Formula & Symmetry & Theory & Remark & Formation energy [eV/atom] \\
\hline
MgCd2ZnSe4 & Amm2 & DFT-LDA & doubtful: it includes the strain energy of another functional's geometry & -0.72 \\
Cu$_2$HgBr$_4$ & I$\bar{4}$2m & PET-OMAD-S (machine-learned potential) & - & -0.44 \\
Ti$_7$CrN$_8$ & P$\bar{3}$m1 & DFT (PBE) & doubtful: it includes the strain energy of another functional's geometry & -1.33 \\
MgTl2C2 & P-3m1 & DFT (PBE) & - & 1.27 \\
ordered In$_{0.5}$Ga$_{0.5}$As & Aem2 & SCAN & - & -0.34 \\
SrLaInO$_4$ & I4mm & MACE-MPA-0 (machine-learned potential) & - & -2.65 \\
YScFe$_4$ & F$\bar{4}$3m & DFT (PBEsol) & - & -0.17 \\
ScPb$_2$TaO$_6$ & Pmm2 & DFT (PBEsol) & - & -2.40 \\
HfNbN2 & P4/mmm & DFT (r2SCAN) & doubtful: it includes the strain energy of another functional's geometry & -1.58 \\
SnSiN$_2$O & Cc & DFT (PBEsol) & - & -0.98 \\
ordered In$_{0.25}$Ga$_{0.5}$Al$_{0.25}$As & Pm & PBE+D3 & doubtful: it includes the strain energy of another functional's geometry & -0.34 \\
Eu$_5$ZrSn$_4$O$_{15}$ & R$\bar{3}$m & PBE+U & - & -2.78 \\